{"compound": "ordered MoTe1.4Se0.6", "space_group": "#8", "method": "r2SCAN+rVV10", "formation energy [eV/atom]": -0.43}
{"compound": "V2F9", "space_group": "#1", "method": "r2SCAN+U", "calculated band gap [eV]": 0.13}
{"compound": "MnAg2I4", "space_group": "#121", "method": "PBEsol+DMFT at 600 K, paramagnetic", "largest instantaneous local moment along one axis by DMFT [μB]": 4.87, "paramagnet's largest lasting local moment along one axis by DMFT [μB]": 4.9, "gap of the paramagnet by DMFT [eV]": 2.9}
{"compound": "La4O4Te3I4", "space_group": "#3", "method": "DFT-HSE06", "calculated band gap [eV]": 1.79}
{"compound": "AgLi5As2", "space_group": "#187", "method": "DFT-HSE06", "calculated band gap [eV]": 0.06}
{"compound": "SrCuScTe2Se", "space_group": "Cmcm", "method": "DFT-HSE06", "calculated least direct gap [eV]": 1.48}
{"compound": "ZrSrN2", "space_group": "#129", "method": "DFT-HSE06", "calculated least direct gap [eV]": 2.35, "density [g/cm³]": 5.09, "energy above competing phases [meV/atom]": -93}
{"compound": "Ir5Sc2SiB2", "space_group": "#127", "method": "DFT-PBE", "net magnetic moment [μB/atom]": 0.00}